DFT results

r2SCAN+rVV10 run on (0001) surface of α-Al₂O₃, hydroxylated with 15.3 bridging OH per nm², reaction O-H* + In(NMe2)3 → O-In(NMe2)2* + HNMe2 (first ligand exchange), computational cell spanning 1.37 nm^2 finished: newly formed In–O bond distance in the final state = 2.04 Å